First-principles data

r2SCAN+rVV10 predicts that Hg7Cd8ReTe8S8 (space group P1) has a bulk modulus K of 45 GPa.

r²SCAN predicts that ZrTi$_4$TaN$_8$ (space group Amm2, #38) has an average volume per atom of 10.2 Å3/atom.

r²SCAN predicts that ScTiN$_2$ (space group P4/mmm, #123) has a theoretical density of 4.85 g cm⁻³, an energy relative to the most stable decomposition products of 37 meV per atom, an E$_{coh}$ of 6.60 eV/atom and a DOS at E$_F$ of 0.28 per eV per atom.

r2SCAN+rVV10 predicts that rhombohedral KNa2GdBr6 (space group R3) (remark: the magnetic order is undecided) has a maximum magnetic moment on an individual atom of 6.97 μB, a magnetisation μ$_{0M}$ of 0.25 T and an energy of the lowest non-ferromagnetic order relative to the ferromagnetic state of 0.0 meV per magnetic atom.

r²SCAN predicts that a (100)-oriented HfTa$_3$C$_4$ surface (space group Cmmm, #65) has a specific surface energy of 1.73 J/m2.

HSE gives SrLaScO$_4$ (space group Cmc2$_1$, #36) a theoretical direct gap E$_g$^dir of 5.42 eV, a theoretical SOC-corrected band gap of 5.41 eV, a theoretical density of 5.42 g cm⁻³ and an energy relative to the most stable decomposition products of 34 meV per atom.

r²SCAN gives PdAu$_6$Zn$_2$ (space group P4$_2$/mnm, #136) a net spin moment of 0.00 μB/atom.

r²SCAN predicts that BaNb$_2$O$_6$ (space group Pbam, #55) has a net spin moment of 0.00 μB/atom.

r²SCAN predicts that a (001)-oriented surface of β-GaO(OH) (space group Pmn2$_1$, #31) (remark: may be polar) has a specific surface energy of 0.94 J/m2.

r²SCAN gives SmRh$_2$Pt (space group R$\bar{3}$m, #166) a theoretical density of 12.85 g cm⁻³, an energy relative to the most stable decomposition products of -15 meV per atom and a DOS at E$_F$ of 0.47 per eV per atom.

r2SCANh predicts that CaTi$_2$O$_5$ (space group Pmmn, #59) has an average volume per atom of 12.8 Å3/atom.

r²SCAN gives H$_\text{i}$ in Ba$_4$Nb$_2$O$_9$ (space group P6$_3$/m, #176) a H binding energy (one added atom) of -1.47 eV, a partial atomic volume of a single added H atom of 1.1 Å³ and a change in total magnetic moment of the cell on adding one H atom of 1 μB.

r²SCAN gives CaAu$_5$ (space group F$\bar{4}$3m, #216) a modulus of elasticity in shear of 29 GPa and a tensile modulus of 80 GPa.

r2SCAN+rVV10 gives SnTe$_2$ (space group P$\bar{3}$m1, #164) an interlayer sliding barrier of 2.64 meV/Å^2 and a sliding energy barrier (higher value if there are two interlayer gaps) of 2.64 meV/Å^2.

Boltzmann transport at a constant relaxation time (r2SCAN's bands fitted to HSE06's, with spin-orbit coupling) predicts that Ag3AsSe4 (space group I-42m) (temperature: 300, bands: hse06, doping: 20) has a CRTA Seebeck coefficient α at a p-type carrier density of 10²⁰ cm⁻³ and 300 K of 163 μV K⁻¹, a p-type conductivity mass at 300 K and a doping level of 10²⁰ cm⁻³ of 0.86 m_0, a complexity factor (p-type, 10²⁰ carriers/cm³, 300 K) of 2.3, a p-type PF_max (300 K, τ = 10 fs) of 13.7 μW/(cm K²), a peak thermoelectric power factor (PF) for holes along the most favourable axis at 300 K with a constant relaxation time of 10 fs of 13.8 μW/(cm K²) and a thermoelectric power factor (PF) anisotropy ratio, best/worst axis, with hole doping optimised for the best axis (T = 300 K) of 1.0.

HSE predicts that Na$_2$PO$_3$ (space group C2/m, #12) has a theoretical direct gap E$_g$^dir of 6.69 eV.